First-principles data

compound; space group; system; method; remark; result
AgBO2; I-42d; -; PBEsol; -; mean atomic volume 9 Å3/atom
stannite CdCu2Se4Sn; -; +4.5% uniaxial strain along [001]; PET-MAD-S 1.6 (machine-learned potential); without LO-TO splitting; maximum zone-center phonon frequency (no LO-TO splitting) 214 1/cm
AlGaP2; R3m; -0.75% biaxial strain in the (0001) plane; PET-OMAD-S (machine-learned potential); -; mean atomic volume 20 Å3/atom
AuCa2Pd; Fm-3m; -; HSE06; -; "density of states within about 0.2 eV of the Fermi energy 0.338 states/eV per atom; Fermi velocity averaged over the Fermi surface 8.578 10⁵ m/s"
In2N5Sc2Y; R-3m; -; PBEsol; -; Debye temperature from elastic wave velocities 582.8 K
CuIn4P4Se; R3m; -; WC; -; theoretical Eg 0.0 eV
LiCa2AgBr6; R3; +4.5% uniaxial strain along [1-100]; HSE06; -; theoretical Eg 4.5 eV
Al2Ca2Se5; P-3m1; +0.5% biaxial strain in the (0001) plane; r2SCAN+D3(BJ); without LO-TO splitting; maximum zone-center phonon frequency (no LO-TO splitting) 473 1/cm